OH-terminated α-cristobalite SiO2(101) with 4.9 single Si-OH groups per nm², band of the O-H stretch of weakly hydrogen-bonded OH bonded to Si (3 modes per cell) at the reacting site after the step O-H* + SiMe3Cl → O-SiMe2Cl* + CH4, computational cell 1.6 nm² in area by GGA-PBEsol (remark: the product may have lower forms) -> mean internuclear distance r of the bonds taking part in the stretch 0.980 Å
clean Si(001)-(2×1) surface, band of the symmetric Ge-H stretch of GeH3 bonded to Ge (one mode per cell) at the reacting site after the step GeH4(g) → GeH3* + H* (at neighbouring atoms of two dimers in one row (bare Ge and bare Ge)), computational cell 2.4 nm² in area by GGA-PBEsol (remark: the product may have lower forms) -> mean internuclear distance r of the bonds taking part in the stretch 1.535 Å
Ge(110) slab with H atoms on the remaining surface sites, band of the antisymmetric Si-Cl stretch of Cl bonded to Si (one mode per cell) at the reacting site after the step SiH2Cl2(g) → SiHCl2* + H* (at two bonded surface atoms (bare Ge and bare Ge)), computational cell 1.4 nm² in area by rev-vdW-DF2 (remark: the product may have lower forms) -> mean internuclear distance r of the bonds taking part in the stretch 2.074 Å
bare Ru(0001), band of the antisymmetric Ru-O stretch of O bonded to C and three Ru (mixed with the skeletal bend at Ru bonded to O and 9 Ru; 2 modes per cell) at the reacting site before the step OMe* + H* → MeOH (earlier: MeOH dissociates at a bond to H), 1.0 nm² cell by r2SCAN+rVV10 -> mean internuclear distance r of the bonds taking part in the stretch 2.147 Å, Cartesian interatomic force constant along the bond 5.2 eV/Å², share of the assigned vibration in the band 66 %